Computed values

At the PET-OMAD-S (machine-learned potential) level, GaAl₃O₆ in Cm shows a mixing enthalpy with respect to C2/m Ga₂O₃ and C2/m Al₂O₃ of 15.86 meV atom⁻¹. According to WC, β-GaAlO₃ has a mixing enthalpy with respect to C2/m Ga₂O₃ and C2/m Al₂O₃ of 29.09 meV atom⁻¹.